{"formula": "Si40O70 model of amorphous SiOₓ with x = 1.75", "case": "reaction Si-O + HF → Si-F + H-O of one molecule with one Si-O bond, at the bond site of the lowest-energy saddle point identified", "xc": "PBE0-D3(BJ) on r2SCAN+rVV10 geometries", "remark": "barely checked against measurements; the glass is a bond-switching model; probably about 0.2 eV too low, to judge by coupled cluster on molecules", "transition-state energy above the molecule's lowest state beside the bond [eV]": 0.69}
{"formula": "near-interface regular oxygen atom, a-HfO2 on a-InGaZn4O7", "case": "6.6 Å into the amorphous InGaZn4O7 from interface 2, total charge +1, reaction: O-H → H on another O, sought towards the channel's middle", "xc": "DFT-HSE06", "remark": "one path at one site in one model; not checked against measurements", "activation barrier in the forward direction [eV]": 0.18, "activation energy of the reverse reaction [eV]": 0.45, "total-energy change from initial to final state [eV]": -0.27}